A neutral N vacancy defect (VN) in BCaN (Cmcm) was studied in r2SCAN, where its change of the net moment by a vacancy equals 0.00 μB.
InNY3 (Pm-3m) was studied in r2SCAN, where its volume equals 22 Å³ per atom.
YCu2O4 (C2/c) was studied in r2SCAN+U, where its density equals 6.11 g/cm³ and its energy above competing phases equals -43 meV/atom.
B4Rh4Th (P42/nmc) was studied in r2SCAN, where its volume equals 12 Å³ per atom.
Within r2SCAN+rVV10, monoclinic AsFeO4 (P21/c) is found to have a lowest optical vibration at Γ of 82 cm⁻¹.
Within r2SCAN, NZr (P63/mmc) is found to have a mean surface energy of the equilibrium shape of 2.13 J/m², a share of the equilibrium shape on its main form of face of 50.9 %, a flatness of the equilibrium shape of 1, an elongation of the equilibrium shape of 1.29, a sphericity of the equilibrium shape of 0.93 and a formation energy of a 5 nm particle of -1.745 eV per atom.
Na3AlAs2 (Ibam) was studied in r2SCAN, where its calculated least direct gap equals 1.63 eV.
Within the study of adsorption in HSE06 (starting from r2SCAN's structures), a (130)-oriented NSiTi3 surface (Cmcm) is found to have an adsorption energy of H by HSE06 of -1.52 eV.
CuSbTe (C2/m) was studied in rev-vdW-DF2, where its net moment equals 0.0 μB per atom.
Interstitial S in Ca3Si2O7 (P21/c) was studied in r2SCAN, against HSE06's band edges, where its defect's donor level, below the conduction-band bottom equals 4.25 eV, its defect's acceptor level, above the valence-band top equals 3.31 eV and its defect's deepest level, from the nearer band edge equals 2.86 eV.
Within PBEsol, the (010) surface of La2Ni (Pnma) (no spin) is found to have a work function of 2.7 eV.
Within r2SCAN, Al2N2Ti3V (P3m1) is found to have a volume of 13 Å³ per atom.